Compound & Case & Theory & Remark & O-Hf bond length (min) [Å] & max. O-Hf bond distance [Å] \\
\hline
HfO2 (amorphous, 6.7 surface OH per nm²) & surface O atom (bonded to 3 Hf; 3.9 Å below the adsorbate-free surface's top heavy atom) beside intact adsorbed Sn(NMe2)4, at a coverage of 0.84/nm² & r2SCAN+rVV10 & one small patch, and a learned potential made the glass; at best metastable, as a reacted form is lower; a bond of the surface opens & 1.98 & 2.19 \\